Al2GaSb2As in P3m1, no. 156 was studied in GGA-PBEsol, where its density equals 4.534 g/cm³, its mean distance to the nearest neighbour equals 2.558 Å, its lattice constant a equals 4.245 Å, its lattice constant c equals 10.37 Å and its mean distance from the Sb site to its 4 nearest neighbours equals 2.633 Å. Within DFT-LDA, TiFe3Ge8 in C222 is found to have a density of 7.825 g/cm³, a mean distance to the nearest neighbour of 2.480 Å, a lattice constant a of 4.890 Å, a lattice constant b of 8.368 Å, a lattice constant c of 8.261 Å and a mean distance from the Ti site to its 10 nearest neighbours of 2.550 Å. Within GGA-PBEsol, ScGa2AlN4 in Cmmm is found to have a density of 5.781 g/cm³, a mean distance to the nearest neighbour of 2.080 Å, a lattice constant a of 6.016 Å, a lattice constant b of 8.463 Å, a lattice constant c of 3.017 Å and a mean distance from the Ga site to its 6 nearest neighbours of 2.127 Å. Within GGA-PBE, indium gallium aluminum arsenide (InGaAlAs3) in P3m1, no. 156 is found to have a density of 4.721 g/cm³, a mean distance to the nearest neighbour of 2.518 Å, a lattice constant a of 4.152 Å, a lattice constant c of 20.56 Å and a mean distance from the As site to its 4 nearest neighbours of 2.553 Å. lutetium indium gallium oxide (LuInGa2O6) in Cm, no. 8 was studied in GGA-PBE, where its density equals 6.999 g/cm³, its mean distance to the nearest neighbour equals 1.963 Å, its lattice constant a equals 12.34 Å, its lattice constant b equals 3.337 Å, its lattice constant c equals 6.102 Å and its β of the conventional cell equals 97.20 °. Within GGA-PBEsol, barium strontium zirconium oxide (BaSrZr2O6) in Fmm2, no. 42 (remark: doubtful: the cells may differ in a second way, such as a distortion that only some of them made, so their differences needn't come from the stated change) is found to have a density of 5.919 g/cm³ and a mean distance to the nearest neighbour of 2.209 Å. ZnSnO3 in R32 (started as R3) was studied in GGA-PBEsol, where its density equals 6.739 g/cm³, its mean distance to the nearest neighbour equals 2.033 Å, its lattice constant a equals 5.278 Å, its lattice constant c equals 14.22 Å and its shortest distance from Sn to another atom equals 2.041 Å. ZrSe2 in Fm-3m was studied in GGA-PBEsol, where its density equals 5.993 g/cm³, its mean distance to the nearest neighbour equals 2.820 Å, its lattice constant a equals 6.512 Å and its mean distance from the Se site to its 4 nearest neighbours equals 2.820 Å. In experiments on ZrSe2 (hexagonal, P-3m1), the density is 5.48 g/cm³. potassium lanthanum chromium oxide (KLaCrO4) in Cmmm, no. 65 (ordered Amm2 structure with 67% unlike-atom pairs) was studied in GGA-PBE, where its density equals 5.197 g/cm³, its mean distance to the nearest neighbour equals 2.099 Å, its lattice constant a equals 5.462 Å, its lattice constant b equals 12.59 Å and its lattice constant c equals 5.464 Å. Within r2SCAN meta-GGA, InBiGaAlSb4 in Aem2 is found to have a density of 5.513 g/cm³, a mean distance to the nearest neighbour of 2.756 Å, a lattice constant a of 9.082 Å, a lattice constant b of 9.079 Å and a lattice constant c of 13.26 Å. Within PBE+D3(BJ), GaB5N3Sb3 in C2, no. 5 is found to have a density of 4.029 g/cm³, a mean distance to the nearest neighbour of 1.701 Å, a lattice constant a of 8.862 Å, a lattice constant b of 5.068 Å, a lattice constant c of 9.898 Å and a β of the conventional cell of 100.1 °. Within GGA-PBEsol, Hf2ZrSi3O12 in P1, no. 1 is found to have a density of 4.023 g/cm³, a mean distance to the nearest neighbour of 1.711 Å, a lattice constant a of 5.594 Å, a lattice constant b of 5.780 Å and a mean distance from the Hf site to its 4 nearest neighbours of 1.944 Å. Within PBE+D3(BJ), WTaSe3Te in Imm2, no. 44 is found to have a density of 9.292 g/cm³, a mean distance to the nearest neighbour of 2.595 Å, a lattice constant a of 3.408 Å, a lattice constant b of 25.93 Å, a lattice constant c of 5.899 Å and a mean distance from the Ta site to its 6 nearest neighbours of 2.591 Å. InBAs2 in P3m1, no. 156 was studied in GGA-PBEsol, where its density equals 5.670 g/cm³, its mean distance to the nearest neighbour equals 2.225 Å, its lattice constant a equals 3.763 Å, its lattice constant c equals 6.581 Å and its mean distance from the As site to its first shell of neighbours equals 2.209 Å. Within GGA-PBE, gallium aluminum arsenide (GaAlAs2) in Ima2, no. 46 is found to have a density of 4.303 g/cm³, a mean distance to the nearest neighbour of 2.486 Å, a lattice constant a of 8.134 Å, a lattice constant b of 8.133 Å and a lattice constant c of 11.51 Å. Within GGA-PBEsol, TiMoRu2 in P4/mmm is found to have a density of 10.08 g/cm³, a mean distance to the nearest neighbour of 2.618 Å, a lattice constant a of 2.954 Å, a lattice constant c of 6.534 Å and a mean distance from the Mo site to its 14 nearest neighbours of 2.866 Å. MoCu intermetallic in P-6m2, no. 187 was studied in DFT-LDA, where its density equals 9.911 g/cm³, its mean distance to the nearest neighbour equals 2.629 Å, its lattice constant a equals 2.629 Å, its lattice constant c equals 4.464 Å and its mean distance from the Cu site to its 12 nearest neighbours equals 2.664 Å. Within GGA-PBE, Ti3Sn in Pm-3m (-1.5% uniaxial strain along [001]) is found to have a density of 6.042 g/cm³, a mean distance to the nearest neighbour of 2.933 Å, a shortest distance from Ti to its first shell of neighbours of 2.933 Å, a longest distance from Ti to its first shell of neighbours of 2.965 Å and a mean transverse strain of 0.693 %. When unstrained Ti3Sn (P63/mmc) is measured, the density is 6 g/cm³. Within GGA-PBEsol, Ag2CoSn intermetallic in F-43m, no. 216 is found to have a density of 10.19 g/cm³, a mean distance to the nearest neighbour of 2.751 Å, a lattice constant a of 6.354 Å and a mean distance from the Co site to its 8 nearest neighbours of 2.751 Å. Within r2SCAN meta-GGA, B3Al2Sb5 in C2, no. 5 is found to have a density of 5.174 g/cm³, a mean distance to the nearest neighbour of 2.376 Å, a lattice constant a of 12.41 Å, a lattice constant b of 5.657 Å, a lattice constant c of 8.825 Å and a β of the conventional cell of 133.9 °. PbSi5C3Ge3 in Pm, no. 6 was studied in GGA-PBEsol, where its density equals 5.152 g/cm³, its mean distance to the nearest neighbour equals 2.067 Å, its lattice constant b equals 3.100 Å and its mean distance from the Pb site to its first shell of neighbours equals 2.428 Å. YScAlN3 in Imm2 was studied in r2SCAN meta-GGA, where its density equals 4.839 g/cm³, its mean distance to the nearest neighbour equals 2.156 Å, its lattice constant a equals 3.149 Å, its lattice constant b equals 4.658 Å, its lattice constant c equals 9.491 Å and its mean distance from the Al site to its 6 nearest neighbours equals 2.195 Å. Within r2SCAN meta-GGA, VRu2TaO8 in Cmm2 is found to have a density of 7.359 g/cm³, a mean distance to the nearest neighbour of 1.926 Å, a lattice constant a of 6.613 Å, a lattice constant b of 6.656 Å, a lattice constant c of 5.763 Å and a mean distance from the Ru site to its 6 nearest neighbours of 1.998 Å. Within r2SCAN meta-GGA, Sr2HfPbO6 in C2/m is found to have a density of 7.700 g/cm³, a mean distance to the nearest neighbour of 2.162 Å, a lattice constant a of 10.10 Å, a lattice constant b of 5.851 Å, a lattice constant c of 5.883 Å and a β of the conventional cell of 125.4 °. Within rVV10, GeSc2Sb2Te7 in P3m1 is found to have a density of 5.695 g/cm³, a mean distance to the nearest neighbour of 2.969 Å, a lattice constant a of 4.274 Å, a lattice constant c of 23.95 Å and a mean distance from the Sc site to its 6 nearest neighbours of 2.978 Å. Within GGA-PBEsol, Ir8GeSi7 in Cm, no. 8 is found to have a density of 13.18 g/cm³, a mean distance to the nearest neighbour of 2.411 Å, a lattice constant a of 12.44 Å, a lattice constant b of 6.614 Å, a lattice constant c of 5.532 Å and a β of the conventional cell of 90.02 °. Within GGA-PBEsol, InGaAsSb in P3m1 is found to have a density of 5.562 g/cm³, a mean distance to the nearest neighbour of 2.594 Å, a lattice constant a of 4.298 Å, a lattice constant c of 14.23 Å and a mean distance from the As site to its 4 nearest neighbours of 2.595 Å. GaB3N2Sb2 in P3m1, no. 156 was studied in GGA-PBEsol, where its density equals 5.796 g/cm³, its mean distance to the nearest neighbour equals 1.925 Å, its lattice constant a equals 3.347 Å, its lattice constant c equals 11.03 Å and its mean distance from the Sb site to its 4 nearest neighbours equals 2.191 Å. Bi2TeO6 in R-3, no. 148 was studied in GGA-PBEsol, where its density equals 7.644 g/cm³, its mean distance to the nearest neighbour equals 2.042 Å, its lattice constant a equals 5.988 Å, its lattice constant c equals 13.46 Å and its mean distance from the Bi site to its 3 nearest neighbours equals 2.392 Å. IrCu intermetallic in P4/mmm, no. 123 was studied in GGA-PBE, where its density equals 15.80 g/cm³, its mean distance to the nearest neighbour equals 2.663 Å, its lattice constant a equals 2.679 Å, its lattice constant c equals 3.745 Å and its mean distance from the Ir site to its 12 nearest neighbours equals 2.669 Å. Within GGA-PBE, 2H-CuGaO2 in P6_3/mmc, no. 194 is found to have a density of 6.000 g/cm³, a mean distance to the nearest neighbour of 1.910 Å, a lattice constant a of 3.022 Å, a lattice constant c of 11.57 Å and a shortest distance from Cu to another atom of 1.873 Å. As measured, CuGaO2 (R-3m) has a density of 6.034 g/cm³ (X-ray). breithauptite (NiSb) in P63/mmc was studied in GGA-PBE, where its density equals 8.493 g/cm³, its mean distance to the nearest neighbour equals 2.608 Å, its lattice constant a equals 3.971 Å, its lattice constant c equals 5.168 Å and its mean distance from the Ni site to its 8 nearest neighbours equals 2.620 Å. In the lab, it shows a density of 8.639 g/cm³ (breithauptite, X-ray density) and a = 3.933, c = 5.135 Å (NiAs type, 298 K).